Calculated properties

Compound, System, Theory, Remark, Result
α-Al2O3, "Ca(Al)–C(Al) complex, charge -3, spin 1/2, about C1 symmetry, nucleus: Al with 3 O at 1.77 to 1.86 Å and 1 C at 2.04 Å, 2.04 Å from the atom with the most spin", PBEsol on HSE06 geometries, "the sign means little, as η is near 1", ²⁷Al quadrupolar coupling constant 5.93 MHz
wurtzite AlN, "Na(Al) center, charge +2, spin 1, about C3v symmetry, nucleus: Al with 4 N at 1.86 to 1.89 Å, 1.89 Å from the atom with the most spin, mean of 6 alike", PBEsol on HSE06 geometries, the ground state is unsure; may be spin-contaminated, ²⁷Al quadrupolar coupling constant 3.55 MHz; site spin magnetisation (Voronoi-cell integration) 0.000 electrons